NaCa2GaCl6 in R3; r2SCAN+rVV10; shortest Ca–Cl distance 2.70 Å; shortest Na–Cl distance 2.78 Å; shortest Ga–Cl distance 2.92 Å
K3Tl2PaSe6 in C2/m; r2SCAN+rVV10; shortest Pa–Se distance 2.79 Å; shortest Tl–Se distance 3.03 Å; shortest K–Se distance 3.23 Å
C13H17ClN4O in P-1; r2SCAN+rVV10; shortest H–N distance 1.02 Å; shortest C–H distance 1.08 Å; shortest C–O distance 1.23 Å; shortest C–N distance 1.34 Å; first-neighbor distance r(N–N) 1.34 Å; first-neighbor distance r(C–C) 1.37 Å
Ni2Ge in P63/mmc; r2SCAN; shortest Ni–Ge distance 2.30 Å; first-neighbor distance r(Ni–Ni) 2.52 Å